Calculated properties

r2SCAN run on InGaZnO4 in the amorphous phase, O atom (bonded to 2 In and 1 Ga; 3.38 Å from the defect) at an O vacancy holding one H (charge -1; as H on metal; the missing O was bonded to 1 In, 1 Ga and 1 Zn; nearest metals In at 1.5 Å, Ga at 1.6 Å, Ga at 2.6 Å, Ga at 3.5 Å and Ga at 3.6 Å) (remark: such values missed their lab check; a learned potential made the glass; the structure isn't a minimum in HSE06; metals trap two of the electrons, and in HSE06 such forms are almost never as stable as charge +1) finished: C_Q(¹⁷O) = 4.86 MHz, quadrupolar asymmetry parameter ηQ = 0.40